* the gas-phase reaction Sn(NEtMe)4 → Sn(NHMe)(NEtMe)3 + C2H4: r²SCAN-D4//PBE0-D3(BJ) (remark: not checked against measurements) ΔH‡ (298 K), one step 244.5 kJ mol⁻¹
* anatase-type TiO<sub>2</sub> with Ti-site co-doping by 1 Ca and 2 Ta per 8 formula units, minimum-energy configuration among those examined, symmetry P1, at zero applied stress: HSE06 on r²SCAN+rVV10 geometries (remark: not checked against measurements) theoretical E<sub>g</sub> 3.64 eV
* CoSi<sub>2</sub>(111) (bare, Si-Co-Si termination), C atom (in C4H12NSi; bonded to 3 H and C; one of 2 alike) of reacted SiH3(NEt2) (split into C4H12NSi (on Co and Si) and H (on Co and Si)), surface coverage 0.91 nm⁻²: r²SCAN ΔSCF on r²SCAN+rVV10 geometries (remark: its lab check passed, but had no case like this; other products may be lower) C 1s BE (vs. E<sub>F</sub>, one-point calibration to experiment) 284.66 eV
* m-hafnium oxide, P dopant on an O site, at the 4e position, surrounded by 3 hafnium and 1 oxygen atoms averaging 2.19 Å away: HSE06 (remark: an unsure finite-size correction; the host's gap may be too narrow; not checked against measurements) charge-state transition level (5+/3+) referenced to the VBM 2.50 eV, charge-state transition level (5+/3+) under the CBM 3.19 eV